DFT results

Calculations on the (100) face of Cd2HgF6 in Immm (3.8 Å slab) with PBE+D3 (remark: doubtful: it includes the strain energy of another functional's geometry) yield an E_surf of 0.75 J/m2.
With r2SCAN, we obtain for the (11-20) surface of wurtzite CdS in P63mc (6.3 Å film) an E_surf of 0.46 J/m2.
With MACE-MPA-0 (machine-learned potential), we obtain for the (100) face of CoCuAl2 in Pmn21 (6.2 Å slab) an E_surf of 1.40 J/m2.
With PBEsol, we obtain for the (111) face of L12 Fe3Ni (8.0 Å slab) an E_surf of 2.57 J/m2.
With PBEsol, we obtain for the (110) surface of MoGeSi in I4mm (11.6 Å film) (remark: doubtful: it includes the strain energy of another functional's geometry) an E_surf of 2.18 J/m2.
With PBEsol, we obtain for the (010) face of ordered PtGe0.5Si0.5 in Pmc21 (12.1 Å slab) an E_surf of 1.96 J/m2.
Calculations on the (001) surface of CoAl2 in I4/mmm (12.4 Å film) with PET-OMat-S (machine-learned potential) yield an E_surf of 1.30 J/m2.
Calculations on the (11-20) face of Cd2PCl in P3m1 (6.5 Å slab) with MACE-MPA-0+D3(BJ) (machine-learned potential) yield an E_surf of 0.33 J/m2.
With PBEsol, we obtain for the (001) surface of rock-salt LaP in Fm-3m (12.1 Å film) (remark: doubtful: it includes the strain energy of another functional's geometry) an E_surf of 0.70 J/m2.
Calculations on the (110) face of Ru in Fm-3m (6.7 Å slab) with PBE (remark: doubtful: it includes the strain energy of another functional's geometry) yield an E_surf of 2.80 J/m2.
With PBEsol, we obtain for the (11-20) surface of In5P4Sb in R3m (8.5 Å film) an E_surf of 0.54 J/m2.
With CHGNet 0.3.0 (machine-learned potential), we obtain for the (11-20) face of MnBi in P63/mmc (4.1 Å slab) an E_surf of 0.67 J/m2.
With PBEsol, we obtain for the (010) face of ordered In0.25Al0.75As in Cm (4.1 Å slab) an E_surf of 0.58 J/m2.
In experiments on Al2O3 (phase not stated), the mean surface energy is 0.905 J/m² (polycrystal). With optB88-vdW, we obtain for the (100) face of theta-Al2O3 (5.8 Å slab) (remark: doubtful: it includes the strain energy of another functional's geometry) an E_surf of 0.89 J/m2.
Experimentally, Si3N4 (phase not stated) has a mean surface energy of 1.8 J/m² (powder, clean, not oxidised). Calculations on the (0001) face of beta-Si3N4 (7.3 Å slab) with r2SCAN+D4 (remark: doubtful: it includes the strain energy of another functional's geometry) yield an E_surf of 3.18 J/m2.
Calculations on the (100) face of Co3Al8 in C2/m (8.0 Å slab) with MEAM (force field) yield an E_surf of 1.34 J/m2.